formula; space group; observed; method; result
BiAsO4; P4/nbm; BiAsO4 (rooseveltite, monazite type, P21/c): density = 6.86 g/cm³; r²SCAN; "crystallographic density Dx 7.64 g cm⁻³; energy relative to competing phases 40 meV/atom; cohesive energy (E_coh) 4.14 eV per atom"
intermetallic SrMg₂Au; Cmcm, orthorhombic; -; r²SCAN; "crystallographic density Dx 5.29 g cm⁻³; energy relative to competing phases -10 meV/atom; cohesive energy (E_coh) 2.66 eV per atom; electronic density of states at the Fermi level N(EF) 0.51 per eV per atom"
Na₂TlBO₃; Pmmn, orthorhombic; -; r²SCAN; "crystallographic density Dx 5.42 g cm⁻³; energy relative to competing phases 15 meV/atom; cohesive energy (E_coh) 4.61 eV per atom"
NbSe₂Cl₂; C2/m, monoclinic; -; optB86b-vdW; "crystallographic density Dx 4.59 g cm⁻³; energy relative to competing phases -4 meV/atom"
La2Lu3Pd2Ag2; I4/mmm; -; GGA-PBEsol; "crystallographic density Dx 9.87 g cm⁻³; electronic density of states at the Fermi level N(EF) 0.84 per eV per atom"
lithium ruthenium silicide Li₂RuSi; F4̄3m, cubic; -; r²SCAN; "crystallographic density Dx 4.92 g cm⁻³; energy relative to competing phases 74 meV/atom; cohesive energy (E_coh) 3.86 eV per atom; electronic density of states at the Fermi level N(EF) 0.35 per eV per atom"
lithium neodymium titanium oxide LiNdTi₂O₆; Pmc2₁, orthorhombic; -; r²SCAN; "crystallographic density Dx 5.06 g cm⁻³; energy relative to competing phases 13 meV/atom"
Hf(SO₄)₂·4H₂O; Fddd, orthorhombic; -; r2SCAN+rVV10; "crystallographic density Dx 3.63 g cm⁻³; energy relative to competing phases -29 meV/atom; cohesive energy (E_coh) 4.46 eV per atom"
Na3TlPt2Se4; P21; -; r²SCAN; "crystallographic density Dx 6.83 g cm⁻³; energy relative to competing phases 18 meV/atom; cohesive energy (E_coh) 3.50 eV per atom"
double perovskite Ba2YBiO6; Fm-3m; -; r2SCAN+rVV10; "crystallographic density Dx 7.04 g cm⁻³; energy relative to competing phases 7 meV/atom; cohesive energy (E_coh) 5.59 eV per atom"
Hg₂O₂·H₂O; P2₁, monoclinic; -; r2SCAN+D4; "crystallographic density Dx 7.92 g cm⁻³; energy relative to competing phases 41 meV/atom"
Lu2(O2)F4; P-1; -; r²SCAN; "crystallographic density Dx 6.99 g cm⁻³; energy relative to competing phases 196 meV/atom; cohesive energy (E_coh) 5.80 eV per atom"
NiCo₂TeO₆; R3̄, rhombohedral; -; r2SCAN+U; "crystallographic density Dx 6.08 g cm⁻³; energy relative to competing phases 42 meV/atom"
NbWO₅(ClO₂); P1, triclinic; -; r2SCAN+rVV10; "crystallographic density Dx 4.91 g cm⁻³; cohesive energy (E_coh) 5.49 eV per atom"
ZrTiO4; I-4m2; ZrTiO4 (orthorhombic, Pbcn): density = 5.15 g/cm³ (theoretical density from unit cell); r²SCAN; "crystallographic density Dx 4.37 g cm⁻³; energy relative to competing phases 56 meV/atom; cohesive energy (E_coh) 7.10 eV per atom"
intermetallic LiIrZnAl; F4̄3m, cubic; -; GGA-PBE; "crystallographic density Dx 8.78 g cm⁻³; energy relative to competing phases 35 meV/atom; cohesive energy (E_coh) 3.91 eV per atom; electronic density of states at the Fermi level N(EF) 0.33 per eV per atom"
gold rhodium oxide AuRhO₂; P6₃/mmc, hexagonal; -; r²SCAN; "crystallographic density Dx 10.85 g cm⁻³; energy relative to competing phases 58 meV/atom; cohesive energy (E_coh) 4.30 eV per atom"
intermetallic SrPtCd; Pnma, orthorhombic; -; r²SCAN; "crystallographic density Dx 9.01 g cm⁻³; energy relative to competing phases -32 meV/atom; electronic density of states at the Fermi level N(EF) 0.33 per eV per atom"
radium hydride RaH₂; P4/nmm, tetragonal; -; r²SCAN; "crystallographic density Dx 6.04 g cm⁻³; energy relative to competing phases 22 meV/atom; cohesive energy (E_coh) 2.56 eV per atom"
NaLi3I4; Pca21; -; r2SCAN+rVV10; "crystallographic density Dx 3.32 g cm⁻³; energy relative to competing phases 29 meV/atom; cohesive energy (E_coh) 2.84 eV per atom"
Na6HgCd; Fm-3m; -; r²SCAN; "crystallographic density Dx 3.23 g cm⁻³; energy relative to competing phases 33 meV/atom; cohesive energy (E_coh) 1.07 eV per atom; electronic density of states at the Fermi level N(EF) 0.35 per eV per atom"
sodium tin trichloride (NaSnCl₃); R3c, rhombohedral; -; r2SCAN+rVV10; "crystallographic density Dx 2.91 g cm⁻³; energy relative to competing phases 31 meV/atom; cohesive energy (E_coh) 3.27 eV per atom"
antifluorite K2Se; Fm-3m; density = 2.29 g/cm³ (cubic, 298 K), cohesive energy = 2.7 eV per atom (heats of formation); r2SCAN+rVV10; "crystallographic density Dx 2.35 g cm⁻³; energy relative to competing phases -174 meV/atom; cohesive energy (E_coh) 2.81 eV per atom"
thallium mercury bromide TlHgBr₃; P4/mmm, tetragonal; -; r2SCAN+rVV10; "crystallographic density Dx 7.02 g cm⁻³; energy relative to competing phases 15 meV/atom; cohesive energy (E_coh) 2.22 eV per atom"